First-principles data

- IrRu₉ in P-6m2, no. 187: GGA-PBEsol bulk modulus 352 GPa
- RhPS in P2₁3, no. 198: HSE06 hybrid DFT median energy of optical excitations 4.790 eV
- Ti8C3N2 in C2/m, neutral C-on-N antisite, 26-atom cell, from the pure elements: GGA-PBEsol E_form 2.18 eV
- (110) MnCrNb₂ surface in Fm-3m, no. 225, 4.3 Å film: MGGAC workfunction 4.50 eV
- Ni₃VSe₄ in P-43m, no. 215, point defect Pt_Ni, 1 in 12: PBEsol+DMFT largest persistent d-electron local moment in the paramagnet 0.251 μ_B, highest instantaneous on-site magnetic moment of the d electrons 1.836 μ_B
- B-V2O5 in C2/c, Ru substituting for V, 1 in 8: r2SCAN meta-GGA (remark: doubtful: two programs disagree under PBEsol) highest spin magnetic moment among all atomic sites 1.403 μ_B
- MgZn2HgSTe3 in Amm2: r2SCAN meta-GGA harmonic mean of the directional hole effective masses 0.192 m_e, G_VRH 18.79 GPa, aggregate Young's modulus Y (VRH) 49.75 GPa, highest Gamma-point phonon wavenumber of the calculated cell 304.3 1/cm, energy of mixing ΔE_mix (reference states: MgZn₃STe₃ and MgHg₃STe₃, both in space group Amm2) -14.53 meV/atom, isotropic Poisson ratio (VRH) 0.324
- (10-10) Ga₃RhSc₃Si₂ surface in P-62m, no. 189, 22.6 Å film: r2SCAN meta-GGA surface formation energy 1.37 J/m2
- NiMn₅ in P-62m, no. 189: r2SCAN+rVV10 density of states within about 0.4 eV of the Fermi energy 1.193 states/eV per atom
- uranyl fluoride, point defect H_F in a sheet, 1 in 14: HISS ionization energy 10.47 eV
- Au4Al in P213: HSE06 hybrid DFT computed band gap 0.00 eV; vs experimental value: band gap 0 eV (a metal, no gap)
- (110) Sc₃BC₃ surface in P4/mmm, no. 123, 4.7 Å film: GGA-PBEsol workfunction 3.67 eV